{"formula": "vanadium diselenide", "sg": "P-6m2, #187", "case": "two-dimensional crystal, 3 monolayers", "xc": "SCAN+rVV10", "magnetic moment per atom [μ_B/atom]": 0.33}
{"formula": "BaSrCu2Si2", "sg": "P-3m1", "case": "(11-20) surface, 4.1 Å film", "xc": "PET-OMAD-S (machine-learned potential)", "surface energy per unit area [J m⁻²]": 0.88}
{"formula": "Cs2HgF4", "sg": "I4/mmm, #139", "case": "Rb on the Cs site, doped with 25% rubidium", "xc": "DD-r²SCANH", "calculated largest gap near EF [eV]": 6.040, "calculated E_gap (HOMO-LUMO) [eV]": 6.040}
{"formula": "chromium sulfide chloride", "sg": "Pmmn, #59", "xc": "vdW-DF", "calculated band-gap energy [eV]": 0.34}
{"formula": "Ni6Zn2Ge", "case": "(10-10)-oriented slab, thickness: approx. 12 Å, indexing: ordered cell, substitution: Au for outermost Ni", "xc": "r2SCAN", "electron work function [eV]": 5.12}
{"formula": "ordered Al0.5In0.25Ga0.25Te0.5Se0.5", "sg": "Pm, #6", "xc": "PET-MAD-S 1.6+D3(BJ) (machine-learned potential)", "volume [Å³/atom]": 28.5}
{"formula": "Nb4Ru8Li3In", "sg": "Pm-3m, #221", "xc": "revTPSS", "remark": "doubtful: it includes the strain energy of another functional's geometry", "formation energy referenced to the Fm-3m phases of NbRu2Li and NbRu2In [meV atom⁻¹]": 28.52}
{"formula": "CaAuAl", "sg": "P31m, #157", "case": "neutral Au antisite on the Ca site, 27-atom supercell, referenced to the pure elements", "xc": "vdW-DF3-opt1", "remark": "doubtful: it includes the strain energy of another functional's geometry", "E_form [eV]": 1.50}
{"formula": "IrIn3", "sg": "Pnma", "case": "(100) surface, 3.7 Å film", "xc": "HSE06", "electron work function [eV]": 3.58}
{"formula": "copper germanium sulfide", "sg": "Imm2, #44", "case": "As on the S site (next to 3 Cu and 1 Ge), site fraction 1/15", "xc": "rev-vdW-DF2", "remark": "doubtful: it includes the strain energy of another functional's geometry", "substitutional energy [eV]": 1.40}
{"formula": "(100) Cs2IrClBr5 surface", "sg": "I4mm, #107", "case": "11.0 Å slab", "xc": "LDA", "remark": "doubtful: it includes the strain energy of another functional's geometry", "surface energy per unit area [J m⁻²]": 0.19}
{"formula": "ordered Ga0.2Al0.8P0.4As0.6", "sg": "Imm2, #44", "case": "neutral missing Al atom (site 2 of 4), 30-atom supercell, referenced to the pure elements", "xc": "r2SCAN", "E_form [eV]": 4.92}
{"formula": "(110) Mn2Fe3Pd3Ni2 surface", "sg": "P4mm, #99", "case": "5.7 Å slab", "xc": "HSE06", "remark": "not the ground state", "magnetic moment per atom [μ_B/atom]": 2.11}
{"formula": "Ge4Si11C", "sg": "Pm", "case": "Ga substituting for Si (site 9 of 11), 1 in 22", "xc": "optB88-vdW", "mean density of states in a window of roughly ±0.4 eV centred on EF [states/eV per atom]": 0.138}
{"formula": "(100) MoAl4 surface", "sg": "I4/m, #87", "case": "6.5 Å slab", "xc": "HSE06", "remark": "doubtful: it includes the strain energy of another functional's geometry", "surface energy per unit area [J m⁻²]": 1.98}
{"formula": "Nb5W2", "sg": "I4/mmm, #139", "case": "neutral missing Nb atom (site 1 of 3), 35-atom host supercell, W-rich regime", "xc": "HSE06", "remark": "doubtful: it includes the strain energy of another functional's geometry", "E_form [eV]": 3.11}
{"formula": "Ir", "sg": "R-3m", "case": "(10-11) surface, 11.7 Å film", "xc": "SG4", "remark": "doubtful: it includes the strain energy of another functional's geometry", "surface energy per unit area [J m⁻²]": 2.92}
{"formula": "Cr2Fe", "sg": "Fmmm, #69", "xc": "PBEsol", "magnetic moment per atom [μ_B/atom]": 0.62}
{"formula": "HfAg4", "sg": "I4/mmm, #139", "xc": "SOGGA", "volume [Å³/atom]": 17.3}
{"formula": "(010) BeZnTe2 surface", "sg": "Pna21, #33", "case": "4.1 Å slab", "xc": "rSCAN", "calculated direct band gap [eV]": 3.041}
{"formula": "Li2NbOsO6", "sg": "R-3", "case": "V substituting for Os, 1 in 4", "xc": "HSE06", "remark": "not the ground state", "total magnetization of the cell [μB]": 9, "max. atomic spin moment ms [μB]": 1.391}
{"formula": "HfNb2Cr2N5", "sg": "R3m, #160", "case": "Mo on the Cr site (site 1 of 2), site fraction 1/8", "xc": "r²SCAN+rVV10", "remark": "doubtful: it includes the strain energy of another functional's geometry", "substitutional energy [eV]": 0.23}
{"formula": "(100) Sc3NiC4 surface", "sg": "Immm, #71", "case": "6.8 Å slab", "xc": "PBEsol", "calculated band-gap energy [eV]": 0.00, "expt.": "bulk Sc3NiC4 (Immm): band gap 0 eV (a metal, no gap)"}
{"formula": "NiCu2Al3", "sg": "P4/mmm", "case": "(101) surface, 11.2 Å film", "xc": "LDA", "remark": "doubtful: it includes the strain energy of another functional's geometry", "surface energy per unit area [J m⁻²]": 1.82}
{"formula": "monoclinic tungsten trioxide", "sg": "P21/c, #14", "case": "Ti on the W site (site 2 of 2), site fraction 1/8", "xc": "PBEsol+U", "total magnetization of the cell [μB]": 0.000, "max. atomic spin moment ms [μB]": 0.000}
{"formula": "(110) CsAuC2 surface", "sg": "P4/mmm, #123", "case": "10.0 Å slab", "xc": "r2SCAN", "calculated direct band gap [eV]": 1.971}
{"formula": "Sc4Pt3Ga", "sg": "R-3m", "case": "In substituting for Ga, 1 in 4", "xc": "HSE06", "substitutional energy [eV]": 0.47}
{"formula": "LaAu5", "sg": "P6/mmm, #191", "case": "Ba on the La site, site fraction 1/6", "xc": "r2SCAN", "unit-cell edge length a [Å]": 5.624, "c-axis length [Å]": 4.663, "⟨d⟩ from the doped site to its 6 NNs [Å]": 3.330, "relative change in mean atomic volume [%]": 0.886}
{"formula": "HfPt3Se8", "sg": "C2/m, #12", "xc": "rVV10", "mean density of states in a window of roughly ±0.4 eV centred on EF [states/eV per atom]": 0.205}
{"formula": "Sr2Ir4SnSb3", "sg": "C222", "case": "P substituting for Sb (5-fold site), 1 in 9", "xc": "HSE06", "remark": "doubtful: it includes the strain energy of another functional's geometry", "substitutional energy [eV]": -0.24}
{"formula": "ordered Hf0.5Zr0.5Se1.5Te0.5", "sg": "P-3m1, #164", "case": "neutral missing Hf atom, 36-atom supercell, referenced to the pure elements", "xc": "MACE-MPA-0 (machine-learned potential)", "remark": "doubtful: it includes the strain energy of another functional's geometry", "E_form [eV]": 6.55}
{"formula": "(001) α-cristobalite beryllium fluoride surface", "sg": "P41212, #92", "case": "9.9 Å slab", "xc": "HSE06", "EA [eV]": 2.08}